DFT results

| Crystal | Space group | Functional | Result |
|---|---|---|---|
| Li3Cu13 | Amm2, #38 | r2SCAN | total magnetic moment per atom 0.00 μB/atom |
| NdNb2O6F | Imma, #74 | r2SCAN | calculated density 5.16 g/cm3; formation energy ΔEcp relative to the most competing phases 78 meV per atom |
| MnIn4 | Im-3m | r2SCAN | elastic shear modulus 36 GPa; modulus of elasticity in tension 87 GPa |
| Ti3S4 | C2/m | r2SCAN | average discharge voltage to a 0.05 V cutoff vs. Li metal 0.81 V; capacity for lithium uptake on discharge to 0.05 V 789 mAh/g; ΔV/V0 after Li uptake to a lower cutoff of 0.05 V 95 % |